| formula | symmetry | system | functional | remark | result |
|---|---|---|---|---|---|
| CdHgSTe | Pmm2 | +1.6% biaxial strain in the (001) plane, other dimensions held | hybrid DFT (HSE06) | - | calculated smallest direct gap 0.256 eV |
| Al$_6$P$_5$As | #21 | +2.4% uniaxial strain along [010] | BEEF-vdW | - | calculated smallest direct gap 1.702 eV |
| ordered AlP$_{0.2}$Sb$_{0.8}$ | #160 | - | hybrid DFT (HSE06) | - | calculated smallest direct gap 0.918 eV |
| Sn$_2$ZnHgSb$_4$ | #82 | - | PBE0 | doubtful: the k-mesh, or the interpolation on it, may be too coarse | calculated smallest direct gap 0.445 eV |
| Zn$_5$HgS$_6$ | #21 | - | r²SCANh | - | calculated smallest direct gap 2.608 eV |
| PbCl$_4$ | #121 | at 6 GPa | rVV10 | - | calculated smallest direct gap 0.638 eV |
| Mg$_2$SrP$_2$O$_8$ | #148 | - | r²SCAN+D3(BJ) | - | calculated smallest direct gap 6.485 eV |
| ordered Bi$_2$S$_{2.5}$Te$_{0.5}$ | #12 | - | TM | - | calculated smallest direct gap 0.790 eV |
| Sr$_2$Rb$_2$AsSb | #99 | - | hybrid DFT (HSE06) | - | calculated smallest direct gap 1.677 eV |
| Cu3PS4 | Pmn21 | +1.6% biaxial strain in the (001) plane, other dimensions held | optB88-vdW | - | calculated smallest direct gap 0.867 eV |
| SnSrNa$_2$Br$_6$ | #146 | - | hybrid DFT (HSE06) | - | calculated smallest direct gap 4.243 eV |
| Sn3Si4Ge7 | R3m | - | hybrid DFT (HSE06) | doubtful | calculated smallest direct gap 0.230 eV |
| HfSeH$_2$ | #31 | +2% uniaxial strain along [100] | hybrid DFT (HSE06) | - | calculated smallest direct gap 0.776 eV; energy relative to the unstrained cell 3.093 meV/atom; uniaxial stress, positive in tension 4.272 GPa |
| CsK3S2 | P-4m2 | - | DD-RSH-CAM | - | calculated smallest direct gap 4.282 eV |
| TiHfN$_2$S | #107 | -0.5% biaxial strain in the (001) plane | DFT (r2SCAN) | - | calculated smallest direct gap 1.058 eV |
| TeO$_3$ | #167 | -1% biaxial strain in the (0001) plane | hybrid DFT (HSE06) | - | calculated smallest direct gap 3.067 eV; energy relative to the unstrained cell 1.374 meV/atom; mean in-plane stress, positive in tension -1.565 GPa |